Computed values

Bi₄SeTe₅ (space group Pm, monoclinic) by PBE+D3 (remark: doubtful: it includes the strain energy of another functional's geometry) => formation enthalpy -0.25 eV per atom
Heusler MnRh₂Ge, (110) face, 8.5 Å thick film by r2SCAN => electronic DOS in a window of about ±0.2 eV centered on the Fermi energy 0.464 states/eV per atom, spin polarisation of the electronic states near the Fermi level 12.97 %, largest local magnetic moment (spin contribution) 4.141 μB
rhombohedral BiAlO₃ (space group R3c, rhombohedral) by SevenNet-l3i5+D3(BJ) (machine-learned potential) => formation enthalpy -2.20 eV per atom
CdZn₂S₃ (space group I-4m2, tetragonal), (100) face, 5.9 Å thick film by PBE => average nearest-neighbor distance 2.353 Å, film thickness (nucleus to nucleus) 4.313 Å, shortest interatomic distance 2.294 Å